Ir₂NiSc₃ (space group P4/mmm), (101) face, 12.0 Å film by r2SCAN-L => work function 3.29 eV
AgCl₆InK (space group C2), (100) face, 6.9 Å film by HSE06 => work function 7.17 eV